Computed values

Task: estimate the PBEsol result for hexagonal Mo3VS8 in P-6m2.
Answer: magnetization M 0.05 μB per atom

Q: What does PBEsol give for orthorhombic LaMn2SiN in Cmcm (+1.5% [100] uniaxial strain, lateral dimensions fixed)?
A: The magnetization M is 0.00 μB per atom.

Task: estimate the HSE06 result for Fe7Au9 in I4/mmm (on the lattice of Fe7Pd9).
Answer: magnetization M 0.21 μB per atom

Task: estimate the MVS result for orthorhombic Cr3Fe in Cmcm (-1.6% equibiaxial strain in (001)) (remark: doubtful).
Answer: magnetization M 0.39 μB per atom